## substitutional Mn on the Al site at the Σ7(321)[-111] symmetric tilt grain boundary in CsCl-type NiAl, solute coverage 1.09 atoms/nm²
DFT-PBEsol results
remark: not checked against measurements
segregation energy from the same sort of site in bulk NiAl (negative if bound) (most stable site): -0.10 eV